1. InGaZnO4 quenched into the amorphous state at 270 K ps⁻¹, Ga atom (bonded to 4 O; 3.50 Å from the defect) at an O vacancy holding two H (charge +2; as one H on metal and a hydroxyl; the missing O was bonded to 2 In and 1 Ga; nearest metals Ga at 1.8 Å, In at 2.4 Å, Zn at 2.9 Å, In at 3.0 Å and In at 3.7 Å): HSE06 on r²SCAN geometries (remark: such values missed their lab check; a learned potential made the glass) ⁷¹Ga NMR quadrupolar coupling parameter C_Q 23.2 MHz
2. a-InGaZnO (In:Ga:Zn = 1:2:1), Ga atom (bonded to 6 O at 1.93 to 2.09 Å), pristine structure from quench run 3: r2SCAN meta-GGA (remark: such values missed their lab check; a learned potential made the glass) ⁷¹Ga NMR quadrupolar coupling parameter C_Q 17.1 MHz, asymmetry ηQ of the quadrupole coupling tensor 0.32